Calculated properties

gas-phase dissociative electron attachment e⁻ + Se(NH2)(OiPr) → Se(NH2) + OiPr⁻; ωB97M-V//ωB97X-D3(BJ) (remark: not checked against measurements); thermochemical threshold at 0 K: 0.53 eV
dissociative attachment process e + FeOF → F + FeO⁻ in the gas phase; r2SCAN-D4//ωB97X-D3(BJ) (remark: not checked against measurements; a ground state's spin is unsure); thermochemical threshold at 0 K: 3.64 eV
the gas-phase dissociative electron attachment e⁻ + AsH(iPr) → AsH⁻ + iPr; ωB97M-V//ωB97X-D3(BJ) (remark: not checked against measurements); thermochemical threshold at 0 K: 1.24 eV
dissociative attachment process e + CrF5 → F + CrF4⁻ in the gas phase; r2SCAN-D4//ωB97X-D3(BJ) (remark: not checked against measurements); thermochemical threshold at 0 K: -0.74 eV
WF⁺ + OH + 2e⁻ channel in electron ionization of gas-phase WF(OH); CCSD(T)//ωB97X-D3(BJ) (remark: not checked against measurements; a ground state's spin is unsure); thermochemical threshold at 0 K: 13.42 eV
reaction Y(NH2)(g) + e⁻ → Y⁺(g) + NH2⁻(g) + e⁻; ωB97M-V//ωB97X-D3(BJ) (remark: not checked against measurements; a ground state's spin is unsure; spin-contaminated); thermochemical threshold at 0 K: 9.74 eV
the gas-phase dissociative electron attachment e⁻ + Ni(CO)3(NH3) → Ni(CO)3⁻ + NH3; r2SCAN-D4//ωB97X-D3(BJ) (remark: not checked against measurements); thermochemical threshold at 0 K: -0.68 eV
ion-pair production in the gas phase (e + IrO2H2 → IrO2H⁺ + H⁻ + e); PBE0-D3(BJ)//ωB97X-D3(BJ) (remark: not checked against measurements); thermochemical threshold at 0 K: 12.14 eV
gas-phase dissociative ionization e⁻ + Zr(SiMe3)Cl3 → ZrCl3⁺ + SiMe3 + 2 e⁻; ωB97M-V//ωB97X-D3(BJ) (remark: not checked against measurements); thermochemical threshold at 0 K: 10.32 eV
dissociative (e,2e) reaction of gas-phase HOI leading to neutral OH and the I⁺ ion; CCSD(T)//ωB97X-D3(BJ) (remark: not checked against measurements); thermochemical threshold at 0 K: 12.27 eV
dissociative (e,2e) ionization of gas-phase LaCl2(NCO) to NCO⁺ and neutral LaCl2; CCSD(T)//ωB97X-D3(BJ) (remark: not checked against measurements); thermochemical threshold at 0 K: 16.95 eV
ion-pair production in the gas phase (e + SiOF(OH) → SiO(OH)⁺ + F⁻ + e); PBE0-D3(BJ)//ωB97X-D3(BJ) (remark: not checked against measurements); thermochemical threshold at 0 K: 12.14 eV
electron attachment to an isolated SiH2(NH2)2 molecule with dissociation into neutral SiH2(NH2) and the NH2⁻ anion; PBE0-D3(BJ)//ωB97X-D3(BJ) (remark: not checked against measurements); thermochemical threshold at 0 K: 3.82 eV
gas-phase dissociative electron attachment e⁻ + NiCp(allyl) → NiCp⁻ + allyl; r2SCAN-D4//ωB97X-D3(BJ) (remark: not checked against measurements; a ground state's spin is unsure); thermochemical threshold at 0 K: 2.60 eV
e + AlFCl → F + AlCl+ + 2e (dissociative ionization, gas phase); CCSD(T)//ωB97X-D3(BJ) (remark: not checked against measurements); thermochemical threshold at 0 K: 13.88 eV
reaction CaI2(g) + e⁻ → CaI(g) + I⁻(g); ωB97M-V//ωB97X-D3(BJ) (remark: not checked against measurements); thermochemical threshold at 0 K: 0.76 eV
gas-phase dissociative ionization e⁻ + Mo(NtBu)2(NMe2) → Mo(NtBu)2⁺ + NMe2 + 2 e⁻; PBE0-D3(BJ)//ωB97X-D3(BJ) (remark: not checked against measurements); thermochemical threshold at 0 K: 9.69 eV
gas-phase dissociative ionization e⁻ + Si(OH)(OtBu)2 → Si(OtBu)2 + OH⁺ + 2 e⁻; PBE0-D3(BJ)//ωB97X-D3(BJ) (remark: not checked against measurements); thermochemical threshold at 0 K: 16.43 eV
capture of a free electron by vapor-phase CoF(OH) with dissociation to CoF⁻ + OH; r2SCAN-D4//ωB97X-D3(BJ) (remark: not checked against measurements); thermochemical threshold at 0 K: 2.78 eV
dissociative electron attachment to gas-phase Cu(PH3) giving Cu⁻ + PH3; PBE0-D3(BJ)//ωB97X-D3(BJ) (remark: not checked against measurements); thermochemical threshold at 0 K: -0.60 eV
gas-phase dissociative electron attachment e⁻ + LaHEt2 → LaHEt⁻ (rearranged) + C2H5; ωB97M-V//ωB97X-D3(BJ) (remark: not checked against measurements); thermochemical threshold at 0 K: 2.10 eV
gas-phase ion-pair formation e⁻ + NiCl2(OMe2) → NiCl2⁻ + Me2O⁺ + e⁻; B2GP-PLYP-D3(BJ)//ωB97X-D3(BJ) (remark: not checked against measurements); thermochemical threshold at 0 K: 7.38 eV
gas-phase dissociative ionization e⁻ + CoCp(C2H4) → Co(C2H4)⁺ + Cp + 2 e⁻; PBE0-D3(BJ)//ωB97X-D3(BJ) (remark: not checked against measurements); thermochemical threshold at 0 K: 10.03 eV
gas-phase dissociative ionization e⁻ + Zr(SiH3)(OMe)3 → Zr(SiH3)(OMe)2⁺ + OCH3 + 2 e⁻; ωB97M-V//ωB97X-D3(BJ) (remark: not checked against measurements); thermochemical threshold at 0 K: 11.23 eV
reaction GaI3(g) + e⁻ → GaI2(g) + I⁻(g); r2SCAN-D4//ωB97X-D3(BJ) (remark: not checked against measurements); thermochemical threshold at 0 K: -0.27 eV
the gas-phase ion-pair formation e⁻ + GeMe2Cl2 → GeMe2Cl⁺ + Cl⁻ + e⁻; ωB97M-V//ωB97X-D3(BJ) (remark: not checked against measurements); thermochemical threshold at 0 K: 7.59 eV
reaction FeH(CO)2(g) + e⁻ → Fe(CO)2(g) + H⁻(g); r2SCAN-D4//ωB97X-D3(BJ) (remark: not checked against measurements; the double hybrid and the other functionals disagree; a ground state's spin is unsure); thermochemical threshold at 0 K: 1.85 eV
gas-phase dissociative ionization e⁻ + ZnCl2(NCMe) → ZnCl(NCMe) + Cl⁺ + 2 e⁻, NCMe: acetonitrile; r2SCAN-D4//ωB97X-D3(BJ) (remark: not checked against measurements); thermochemical threshold at 0 K: 17.58 eV
gas-phase dissociative ionization e⁻ + i-C3F7I → i-C3F7⁺ + I + 2 e⁻, parent molecule: heptafluoro-2-iodopropane; B2GP-PLYP-D3(BJ)//ωB97X-D3(BJ) (remark: this method's mean absolute error is over its lab check's limit); thermochemical threshold at 0 K: 12.12 eV
gas-phase ion-pair formation e⁻ + SiCl3(NMe2) → SiCl2(NMe2)⁺ + Cl⁻ + e⁻; r2SCAN-D4//ωB97X-D3(BJ) (remark: not checked against measurements); thermochemical threshold at 0 K: 7.76 eV
gas-phase ion-pair formation e⁻ + MoCl5(SMe2) → MoCl5⁻ + Me2S⁺ + e⁻; B2GP-PLYP-D3(BJ)//ωB97X-D3(BJ) (remark: not checked against measurements); thermochemical threshold at 0 K: 5.53 eV
the gas-phase dissociative electron attachment e⁻ + Fe(acac) → Fe + acac⁻, acac: acetylacetonato; ωB97M-V//ωB97X-D3(BJ) (remark: not checked against measurements; a ground state's spin is unsure); thermochemical threshold at 0 K: 0.51 eV